First-principles data

Task: estimate the BEEF-vdW on rev-vdW-DF2 geometries result for an ordered monolayer of the phosphonic acid C12H27O3P (R-PO(OH)2 → RPO3* + H2, R = dodecyl) on bare Co(0001) (remark: not checked against measurements; a small difference, which magnifies errors).
Answer: reaction energy per added molecule (on going from 3.17 to 3.81 per nm², negative if favourable) -0.1 eV and reaction energy per added molecule (on going from 3.81 to 4.76 per nm², negative if favourable) -3.1 eV

Q: What does HSE06-D3(BJ)//r²SCAN+rVV10 give for an inhibitor layer of ethanol (bound by EtOH → C2H5O* + H*, opening a bond of the surface) on methylated amorphous SiO₂ as a model for SiOCH, with 2.8 Si–CH₃ nm⁻² and 1.4 OH nm⁻² (A = 1.45 nm² per cell) (remark: r2SCAN+rVV10 missed its lab check on layers' densities and losses; one patch of a glass that a learned potential made; sensitive to the site; the slab may have a lower form; this layer may not form)?
A: The reaction energy per added molecule (from 0 to 0.7 per nm²) is -1.29 eV, the reaction energy per added molecule (from 0.7 to 1.4 per nm²) is -1.00 eV, the reaction energy per added molecule (from 1.4 to 2.1 per nm²) is -0.47 eV, the reaction energy per added molecule (from 2.1 to 2.8 per nm²) is -0.58 eV, the reaction energy per added molecule (from 2.8 to 3.4 per nm²) is -0.65 eV and the reaction energy per added molecule (from 3.4 to 4.1 per nm²) is -0.37 eV.